Simulation summary

Mo (Im-3m), O occupying an interstitial site at a ⟨100⟩ dislocation of edge character, slip vector ⟨100⟩ on (011), line sense along ⟨011⟩, one defect per 8.9 Å of dislocation length
functional: PBEsol
remark: the same calculation in r2SCAN missed its lab check in other metals
binding energy to the dislocation (positive = attractive): 3.30 eV

interstitial H in amorphous InGaZnO4, charge 0, with H bonded to Zn at 1.85 Å, and 2.37 Å from the nearest O
functional: r²SCAN
remark: a learned potential made the glass
Bader charge of H: -0.09 e

Ni3CdN (Pm-3m), r2SCAN structure
functional: LAK + Boltzmann transport with a constant mean free path
remark: not checked against measurements
three-axis average of the transverse orbital MR at a field-mean free path product of 100 T nm: 1.1 %
three-axis average of the transverse orbital MR at a field-mean free path product of 1000 T nm: 27 %
longitudinal orbital magnetoresistance Δρ/ρ at Bℓ = 100 T nm, averaged over three axes: 0.40 %
longitudinal orbital magnetoresistance Δρ/ρ at Bℓ = 1000 T nm, averaged over three axes: 7.0 %

anatase (TiO2), nitrogen atom occupying an oxygen lattice site adjacent to an aluminum atom occupying a titanium lattice site, ground-state configuration in each charge state
functional: r²SCAN
remark: not checked against measurements
relaxation volume in charge state +4 with the Fermi level at the valence band maximum: 16.6 Å^3
charge-state +4 relaxation volume, Fermi level pinned to the conduction band edge: 14.4 Å^3
formation energy shift per percent of tensile biaxial (001) strain, q = +4, at E_F = E_V: -78 meV/%
minimum ∂E_form/∂ε over orientations, uniaxial tension along [100] with lateral relaxation, charge state +4, Fermi level at E_v: -87 meV/%
maximum strain derivative of the defect formation energy over orientations, uniaxial tension along [100], charge state +4, Fermi level at the VBM: 23 meV/%

reaction Ru(CH2CHCHCH2)(PhEt)* → Ru(CH2CHCHCH)(PhEt)* + H* on Ru(10-11), PhEt: ethylbenzene
functional: harmonic transition-state theory on RPBE//rev-vdW-DF2
remark: the barrier may be far too high, as the path may not begin at the reactant's lowest pose
log10 of the forward rate constant in s⁻¹ at 200 °C: 6.1
log10 of the forward rate constant in s⁻¹ at 300 °C: 7.5
log10 of the forward rate constant in s⁻¹ at 400 °C: 8.5
common logarithm of the rate constant of the back reaction in s⁻¹ per site, at 300 °C and unit coverages: 6.6
log10 of the reactive sticking coefficient at 300 °C: 0.0

amorphous SiO2 with 4.1 OH/nm², reaction O-H* + Ru(EtCp)2 → O-Ru(EtCp)* + EtCpH (Ru(EtCp)2 = bis(ethylcyclopentadienyl)ruthenium) at a full inhibitor layer of acetylacetone (enol) (bound by Hacac → C5H7O2* + H*; 0.7 per nm²), slab cell with a surface area of 1.45 nm²
functional: r2SCAN+rVV10
remark: one patch of a glass that a learned potential made; the slab has a lower form
Bader charge of the reacting O atom at the transition state: -1.45 e
Bader charge of the reacting H atom at the transition state: 0.47 e
Bader charge of the reacting Ru atom at the transition state: 0.73 e
Bader charge of the reacting C atom at the transition state: -0.20 e

p(2×2) asymmetric-dimer reconstruction of clean Si(100), surface Si atom (bonded to 3 Si, and to Br and Ti of the adsorbate; 0.6 Å below the adsorbate-free surface's top heavy atom; one of 2 alike) beside reacted TiBr4 (split into Br3Ti (on Si) and Br (on Si)), θ = 0.85 nm⁻²
functional: r2SCAN ΔSCF on r2SCAN+rVV10 geometries
remark: its lab check passed, but had no case like this; other products may be lower
BE(Si 2p3/2) relative to E_vac of the surface prior to adsorption (single-line experimental calibration): 105.03 eV
E_B(Si 2p3/2) − E_B(substrate Si 2p3/2): 0.79 eV
Si 2p3/2 initial-state shift vs. the substrate line: 0.73 eV
final-state component of the Si 2p3/2 CLS (referenced to the substrate line): 0.06 eV

SiC (F-43m), recoiling C atom, bonded to 4 Si, 184-atom cell at 0 K, kicked along [0.32 -0.48 1], 26° from pointing at a bonded neighbour, on a line that passes 0.8 Å from the Si atom 1.7 Å ahead
functional: r2SCAN molecular dynamics
greatest distance of the primary recoil atom from its original site for an initial kinetic energy of 39.1 eV: 4.82 Å
greatest distance of the primary recoil atom from its original site for an initial kinetic energy of 42.8 eV: 5.67 Å

the reaction CHNH2* → CNH2* + H* on Si-terminated NiSi2(111)
functional: harmonic transition-state theory on rev-vdW-DF2
remark: this method missed its lab check on barriers
log10 of the forward rate constant in s⁻¹ at 200 °C: -1.5
log10 of the forward rate constant in s⁻¹ at 300 °C: 1.0
log10 of the forward rate constant in s⁻¹ at 400 °C: 2.7
common logarithm of the rate constant of the back reaction in s⁻¹ per site, at 300 °C and unit coverages: 6.7

free-standing monolayer h-BN with a single N vacancy, in a periodic sheet of 71 atoms
functional: rev-vdW-DF2 on r2SCAN+rVV10 geometries
total magnetic moment: 1 μB

wurtzite GaN (P6_3mc), gallium self-interstitial adjacent to an arsenic atom occupying a nitrogen lattice site, charge +1, atom: Ga with 2 N at 1.96 to 1.97 Å, 3 Ga at 2.15 to 2.67 Å and 1 As at 2.43 Å, part of the defect
functional: r²SCAN
QTAIM atomic charge of Ga in the ground state: 1.01 e
shift in the QTAIM atomic charge of Ga from its value in the defect-free crystal: -0.60 e

CpH adsorbed on Mo/N-terminated β-Mo2N(001)
functional: detailed balance with unit sticking on optB88-vdW//rev-vdW-DF2
remark: the same calculation in rev-vdW-DF2 missed its lab check on binding energies
log10(k_des/s⁻¹) at 200 °C: -9.2
log10(k_des/s⁻¹) at 300 °C: -4.3
log10(k_des/s⁻¹) at 400 °C: -0.9

amorphous Ta2O5 with 4.7 OH/nm², reaction [C5H7O2]* + Ru(tmm)(CO)3 → [C5H7O2]Ru(tmm)(CO)2* + CO (Ru(tmm)(CO)3 = tricarbonyl(trimethylenemethane)ruthenium) at a full inhibitor layer of acetylacetone (enol) (bound by Hacac + OH* → C5H7O2* + H2O; 3.1 per nm²), less one molecule per cell,, slab cell with a surface area of 1.27 nm²
functional: r2SCAN+rVV10
remark: one patch of a glass that a learned potential made; the slab has a lower form
d(Ru–O) of the reacting pair at the TS: 2.85 Å
d(Ru–C) of the reacting pair at the TS: 2.81 Å

LuPdIn (P-62m)
functional: PBEsol
a: 7.5929 Å
lattice parameter c: 3.6571 Å
experiment: a = 7.629, c = 3.684 Å (Fe2P type)

cubic SrTiO3 (Pm-3m), Ni on Sr's site
functional: HSE06
remark: a charge may not be stable; this method missed its lab check
highest stable defect charge state: 2 e

TaRhP (Pnma), after r2SCAN structural relaxation, unit cell with b < a < c
functional: HSE06 + Boltzmann transport with a constant mean free path
remark: the same calculation in r2SCAN missed its lab check
295 K Hall concentration (unsigned, from the mean Hall coefficient): 1.76 ×10²² cm⁻³
μ_H(295 K) per nm of mean free path: 2.14 cm2/V·s

monoclinic HfO2, iridium atom occupying a hafnium lattice site, charge -3, atom: Hf with 7 O at 2.06 to 2.32 Å and 1 Ir at 2.66 Å, 2.7 Å from the defect
functional: HSE06 ΔSCF on r2SCAN geometries
remark: such values missed their lab check, which had only other elements; the frozen core may make Hf's shifts 10 to 20% too large
Hf 4f core-electron binding energy shift (ΔCEBE) relative to the pristine lattice: -1.10 eV

MnP-type NiSi (Pnma)
functional: r2SCAN+rVV10//rev-vdW-DF2
ΔH_f(298 K), harmonic approximation: -0.486 eV/atom

Rh (Fm-3m), substitutional zinc
functional: r²SCAN
remark: the same calculation in PBEsol missed its lab check
trace of the relaxation volume tensor: -0.2 Å^3
rate of change of formation energy with (111) in-plane biaxial tensile strain: 5 meV/%
dE_f/dε (uniaxial stress ∥ [100], tensile ε > 0): 1 meV/%

sinoite (Si2ON2), fluorine atom occupying a nitrogen lattice site
functional: r2SCAN with HSE06 band edges
highest stable defect charge state: 2 e
lowest thermodynamically stable charge state: -2 e

the aqueous cleavage of the Ti-N bond of Ti(OH)3-NHTi(OH)3 (a cluster model of the oxidised surface of a nitride of Ti) by oxalic acid, 3 further explicit waters, etchant at 1 mol/L, a path on which the metal first binds the new group
functional: ωB97M-V/C-PCM//B3LYP-D4
remark: this method missed its lab check; the change with temperature is unreliable; rough, as its top isn't a saddle; the metal has fewer neighbors than in many solids, so may react far more easily than its film; the metal may hold too few waters; ωB97M-V's barriers on metals are below measured ones; forms with a further bridge, which can be much lower, were left out
log10 of the per-bond transition state theory rate in s⁻¹ at 80 °C in 1 M etchant: 0.7

gas-phase dissociative electron attachment e⁻ + SiBr(NMe2) → Si(NMe2) + Br⁻
functional: ωB97M-V//ωB97X-D3(BJ)
remark: not checked against measurements
thermodynamic energy threshold E_thr at 0 K: 0.60 eV

hydroxylated α-Al2O3(0001) termination with 15.3 μ-OH/nm², Mo atom (in Cl3HMoO; bonded to O and 3 Cl, and to O of the surface) of the adsorbed product of the step O-MoCl4* + H2O → O-MoCl3(OH)* + HCl (earlier: MoCl5 binds at O-H and loses Cl as HCl), θ = 0.73 nm⁻²
functional: HSE06 ΔSCF on r2SCAN+rVV10 geometries
remark: its lab check passed, but had no case like this; its calibration, in a metal, may not carry over; the product may have lower forms; less sure, as electrons probably drifted into a level that the hole pulls down; about the mean of a spin-split line; functionals disagree widely; less sure for a transition metal in a compound
BE(Mo 3d5/2) relative to E_vac of the surface prior to adsorption (single-line experimental calibration): 236.72 eV

TiN (Fm-3m), freestanding 1.83-nm-thick (111)-oriented thin film, atomic layers: 15, termination: Ti on both faces
functional: RPBE on rescaled r2SCAN geometries
largest local magnetic moment on any atom: 0.44 μB
algebraically smallest magnetic moment on any atom (largest moment defined as positive): -0.08 μB
net total of the atom-resolved magnetic moments (15-atom cell): 0.72 μB